Calculated properties

With r2SCAN+rVV10, we obtain for the Ag(111)/Cu2ZnGeS4(103) interface (remark: this method failed a lab check: work of separation) an ideal work of separation of 1.02 J m⁻². With r2SCAN+rVV10 with HSE06 band edges, we obtain for the InP(110)/Ge(100) interface, lattice match 2 a valence-band edge of InP above that of Ge of -0.904 eV and a conduction-band edge of InP above that of Ge of -0.193 eV. In experiments on the interface of Ge with InP, the valence band offset is 0.64 eV (Ge's edge is the higher, (110) face, amorphous Ge on InP(110), photoemission) and the conduction band offset is 0.04 eV (Ge's edge is the higher, (110) face, amorphous Ge on InP(110), photoemission). Calculations on the tetragonal GeO2(100)/Si(100) interface, lattice match 2 with r2SCAN+rVV10 yield an ideal work of separation of 1.33 J m⁻², a shortest interatomic distance across the interface of 1.64 angstrom and an interface dipole of 0.993 eV. With r2SCAN+rVV10 with HSE06 band edges, we obtain for the PbSe(110)/TlBiS2(10-14) interface a valence-band edge of PbSe above that of TlBiS2 of 0.0677 eV and a conduction-band edge of PbSe above that of TlBiS2 of -0.0183 eV.